HSE06 predicts that TiY$_{3}$O$_{6}$ (R3, No. 146) has a net magnetic moment of 0.10 μB per atom.
GFN1-xTB (tight binding) gives Ti$_{4}$O$_{5}$ (I4/m, No. 87) (biaxial ε$_{∥}$ = -1%, (100) plane) a volume of 10.0 Å³ per atom.
r2SCAN predicts that purple plague (Al$_{2}$Au) (sheared by +4.5% between the [001] and [110] axes) has a reflectance at 589 nm of 49.52 %, a refractive index at 589 nm of 0.792, an extinction coefficient at 589 nm of 1.750, a refractive index at 193 nm of 0.919 and an extinction coefficient at 193 nm of 2.031.
r²SCAN+rVV10 predicts that MoMn$_{3}$Nb$_{2}$ (R$\bar{3}$m, No. 166) (remark: doubtful) has a volume of 14.6 Å³ per atom.